First-principles data

crystal & symmetry & system & functional & remark & result \\
\hline
regular As-As bond with added S near the interface of Al₂O₃ on As-terminated In₀.₅Ga₀.₅As(001) & - & interface 1 (Al₂O₃ on the upper As-terminated In₀.₅Ga₀.₅As(001) face), 1.2 Å into the In₀.₅Ga₀.₅As & hybrid DFT (HSE06) & one site in one model; the passivant doesn't stay bonded at the defect; includes a wider rearrangement of the stack; not checked against measurements & passivation reaction energy (negative if exothermic) exchanging atoms with orthorhombic S8 (Fermi level at mid-gap of In0.5Ga0.5As) -0.52 eV; passivation reaction energy (negative if exothermic) from H2S, releasing H2 (Fermi level at mid-gap of In0.5Ga0.5As) -0.10 eV \\
cubic Cu1 Zn1 & Pm3̄m, #221 & decohesion between adjacent (110) planes, cleavage across an interplanar gap of 2.06 Å, exposing Cu and Zn atoms on each side & DFT (r2SCAN) & - & tensile stress across the cleavage plane when rigidly opened by 1.05 Å 14.6 GPa; tensile stress across the cleavage plane when rigidly opened by 1.4 Å 10.0 GPa; tensile stress across the cleavage plane when rigidly opened by 1.9 Å 4.43 GPa; tensile stress across the cleavage plane when rigidly opened by 2.6 Å 1.56 GPa; tensile stress across the cleavage plane when rigidly opened by 3.6 Å 0.55 GPa \\
free-standing (111) slab of polar orthorhombic (Pca21) ZrO₂ with 6 cation layers & - & polar along c, added OH⁻/H⁺ ion pairs at 1 per 46 Å² cell, anion on the positive face and cation on the negative & one-shot HSE06 on r2SCAN+rVV10 orbitals and geometries & this method missed its lab check; sensitive to the arrangement of H; the k-mesh can miss a band edge & IP (bulk VBM, P⁺ surface) 7.62 eV; ionisation potential from the bulk valence band maximum at the negatively polarised face 7.18 eV \\
zinc-blende ZnS & F-43m & vacancy of S, net spin 1 μB at charge -1 and 0 μB at charge -2 & HISS & such values missed their lab check & emission FWHM at 0 K for hole capture in charge state -2 0.27 eV \\
o-hafnium(IV) oxide & Pca2₁, #29 & Mg substitutional on Hf neighboring an Y substitutional on Hf, lowest formation energy configuration for each q & DFT (r2SCAN) & the supercell may bias an open shell's anisotropy; not checked against measurements & algebraically smallest eigenvalue of P_ij, the elastic dipole tensor, in the 0 charge state (positive if the crystal expands) -1.4 eV; middle principal value of the elastic dipole tensor P_ij at q = 0 (positive = expands the crystal) 14.2 eV; P_1 in the 0 charge state (elastic dipole principal values ordered P_1 ≥ P_2 ≥ P_3, positive for dilatation of the crystal) 19.9 eV \\
HfZrO₄ (hafnium zirconate) & Pc, #7 & Ta substitutional on Hf neighboring an Y substitutional on Zr, polar orthorhombic phase, Hf and Zr in alternate (001) planes, charge +1, spin 1/2, about C1 symmetry, nucleus: Ta with 7 O at 1.92 to 2.26 Å, part of the defect, 4.84 Å from the atom with the most spin & DD-PBE0 on HSE06 geometries & transition-metal guests' couplings missed their lab check; a lower, rearranged state exists; the isotropic part lacks core polarization & tantalum-181 axial hyperfine constant (A∥ − a)/2 0.17 MHz \\
wurtzite cadmium monosulfide & P6₃mc, #186 & Te substitutional on S, μ_i = μ_i(pure element) for every species & rev-vdW-DF2 with HSE06 band edges & not checked against measurements & defect formation energy at mid-gap 0.88 eV; stable charge state q at midgap E_F 0.00 e \\
wurtzite aluminium nitride & P6₃mc, #186 & Au substitutional on Al, charge +2, spin 1, about C3v symmetry, nucleus: N with 3 Al at 1.89 to 1.92 Å and 1 Au at 2.09 Å, with the most spin, mean of 3 alike & DD-PBE0 on HSE06 geometries & - & ¹⁴N isotropic hyperfine coupling constant 4.60 MHz; axial part b of the ¹⁴N hyperfine interaction (A∥ = a_iso + 2b) 8.84 MHz; ¹⁴N nuclear quadrupole coupling constant 5.24 MHz; net unpaired spin inside the atomic Voronoi polyhedron 0.422 electrons \\